Simulation summary

| formula | symmetry | functional | result |
|---|---|---|---|
| CaCrMnC2 | I-4m2, tetragonal | r²SCAN | average on-site plus induced spin moment μs per Cr 1.46 μB; average on-site plus induced spin moment μs per Mn 2.33 μB |
| FrPtTeO6 | P312, trigonal | r²SCAN | average on-site plus induced spin moment μs per Pt 1 μB |
| BiFeO3 | R3m, rhombohedral | r²SCAN | average on-site plus induced spin moment μs per Fe 4.69 μB |
| SrTcO3 | Imma, orthorhombic | r²SCAN | average on-site plus induced spin moment μs per Tc 2.56 μB |
| CsGd2CuSe3S | Cmcm | r2SCAN+rVV10 | average on-site plus induced spin moment μs per Gd 7 μB |
| CsCrP2SeS6 | C2, monoclinic | r2SCAN+rVV10 | average on-site plus induced spin moment μs per Cr 3 μB |
| Ca4MgRu | C2/c | r²SCAN | average on-site plus induced spin moment μs per Ru 0.75 μB |
| RbBaCrH6 | F-43m | r²SCAN | average on-site plus induced spin moment μs per Cr 3 μB |
| LaMn3Ti4O12 | Im-3, cubic | r²SCAN | average on-site plus induced spin moment μs per Mn 5.13 μB |
| Y2FeB | R3m, rhombohedral | r²SCAN | average on-site plus induced spin moment μs per Fe 1.07 μB |
| NiRhIr | C2/m, monoclinic | r²SCAN | average on-site plus induced spin moment μs per Ni 0.67 μB; average on-site plus induced spin moment μs per Rh 0.37 μB |
| Fe2OsCl8 | P1 | r2SCAN+U+rVV10 | average on-site plus induced spin moment μs per Os 2 μB |